Simulation summary

With rev-vdW-DF2, we obtain for PbZnSSe (R3m) a CBM effective mass of 0.47 m_0. With PBE+D3(BJ), we obtain for MgZn3S2Te2 (P3m1) a CBM effective mass of 0.14 m_0. With revPBE+D3(BJ), we obtain for Si5GeN8 (Cc) (-1.6% [100] uniaxial strain) a CBM effective mass of 0.59 m_0. With LDA, we obtain for Mg2PCl (P-6m2) a CBM effective mass of 0.26 m_0. Calculations on a freestanding sheet of PbO (+2.4% in-plane uniaxial strain perpendicular to the shortest lattice vector) with WC yield a CBM effective mass of 0.38 m_0. With rSCAN, we obtain for CsRbPbCl6 (F-43m) a CBM effective mass of 0.45 m_0. With LDA, we obtain for Y2CdSe4 (Fd-3m) (at a pressure of 1.5 GPa) a CBM effective mass of 0.13 m_0. With GGA-PBEsol, we obtain for BaPbZr2O6 (Amm2) (at 9 GPa) a CBM effective mass of 0.59 m_0. Calculations on GaAl3P4 (Cc) with TPSS (remark: doubtful) yield a CBM effective mass of 0.33 m_0. With GGA-PBE, we obtain for a freestanding sheet of HfZrSn4S12 a CBM effective mass of 0.67 m_0. With GGA-PBE, we obtain for Pb3ZrTi2O9 (Cmm2) (remark: doubtful) a CBM effective mass of 1.16 m_0. Calculations on Pb2HfSnO6 (P4/mmm) with GGA-PBE yield a CBM effective mass of 0.28 m_0.